Computed values

crystal, symmetry, system, method, volume [Å³ per atom]
monoclinic CdGeAsSb, "Cc, no. 9", "(100) biaxial strain, ε = +1%", DFT-r2SCAN, 29